{"formula": "B2 Fe1 Mn2", "sg": "P4/mbm", "xc": "BEEF-vdW", "remark": "doubtful: it includes the strain energy of another functional's geometry", "formation energy [eV per atom]": -0.38}
{"formula": "ordered PtS0.5Se1.5", "sg": "Pm", "case": "2D sheet, layer count 1", "xc": "rVV10", "formation energy [eV per atom]": -0.25}
{"formula": "ordered In0.5Al0.5P0.5Sb0.5", "sg": "P2_1/m", "xc": "DFT (LDA)", "remark": "doubtful: it includes the strain energy of another functional's geometry", "formation energy [eV per atom]": -0.11}
{"formula": "As1 Sc1 Te1 Y1", "sg": "R3m", "xc": "SevenNet-0 (machine-learned potential)", "formation energy [eV per atom]": -1.41}
{"formula": "AuSb", "sg": "Pnma", "xc": "DFT-r2SCAN", "remark": "doubtful", "formation energy [eV per atom]": -0.02}
{"formula": "Al1 Co1 Ni1 Y1 Zr1", "sg": "Pmm2", "xc": "MACE-MPA-0 (machine-learned potential)", "formation energy [eV per atom]": -0.45}
{"formula": "Ru1 Si2 Ti2", "sg": "P4/mbm", "xc": "PET-OMat-S (machine-learned potential)", "formation energy [eV per atom]": -0.80}
{"formula": "Zr2Ni2In", "sg": "Cmmm", "xc": "DFT (LDA)", "remark": "doubtful: it includes the strain energy of another functional's geometry", "formation energy [eV per atom]": -0.52}
{"formula": "Ag1 F2 Rb1", "sg": "R-3m", "xc": "DFT-HSE06", "remark": "doubtful: it includes the strain energy of another functional's geometry", "formation energy [eV per atom]": -1.92}
{"formula": "As1 Ga7 N3 Sb3", "sg": "P1", "xc": "DFT-r2SCAN", "formation energy [eV per atom]": -0.13}
{"formula": "Cs4 O6 S1 Se1", "sg": "P3m1", "xc": "SevenNet-l3i5 (machine-learned potential)", "formation energy [eV per atom]": -1.58}
{"formula": "Bi4 U1 Y3", "sg": "Pm-3m", "xc": "DFT-HSE06", "formation energy [eV per atom]": -1.04}